Simulation summary

Calculations on the aqueous conversion of [Ba(OH)(H2O)7]⁺ (dodecahedral, singlet) to [Ba(OH)(H2O)5]⁺ (octahedral, singlet) (reaction balanced with liquid water) with ωB97M-V/SMD//B3LYP-D4 with no outer waters (remark: not checked against measurements) yield a ΔG° at 25 °C of 11.0 kJ/mol.
Calculations on a v_O-v_O pair in α-quartz SiO2 (total magnetization (μB): 1 for q = +3, 0 for q = +2, metastable minimum for q = +2) with HISS (remark: one charge is never the lowest (negative U); an unsure charge correction; one vibration describes it poorly; such values missed their lab check) yield a Huang–Rhys factor S for relaxation in charge state +3 from the geometry of charge state +2 of 32, an effective harmonic phonon energy of the q = +3 potential energy curve in the +3/+2 configuration coordinate diagram of 57 meV, a Huang–Rhys factor S for relaxation in charge state +2 from the geometry of charge state +3 of 91, an effective harmonic phonon energy of the q = +2 potential energy curve in the +3/+2 configuration coordinate diagram of 29 meV, an emission FWHM at 0 K for electron capture in charge state +3 of 0.52 eV and a 0 K emission peak width (FWHM) for capture of a VBM hole by the +2 charge state of 0.55 eV.